Si self-diffusion along the Σ7 (321)[-111] symmetric tilt grain boundary in diamond-cubic Si, charge 0 by DD-PBE0 (remark: not checked against measurements) => Si vacancy formation energy 0.90 eV, energy required to form a Si self-interstitial 1.60 eV